DFT results

Calculations on the Al_C defect in 4H-SiC (P63mc) (4H polytype, hexagonal (h) C site, charge +3, 2 unpaired electrons, Al relaxed off the site, like an interstitial beside a vacancy, no free-carrier scattering, 1e20 defects/cm³, 300 K, relaxation-time approximation) with PBEsol (partly with r2SCAN force constants) + T-matrix and Boltzmann transport (remark: the same calculation in r2SCAN missed its lab check on dopants that give free carriers; the defect's scattering is probably a little low; leaves out scattering by the defect's spin or reorientation; from a small supercell, whose images affect the defect strongly) yield a phonon frequency f_50 at 50% of the accumulated κph of 2.0 THz and a mean free path below which phonons carry 50% of the heat of 1600 nm.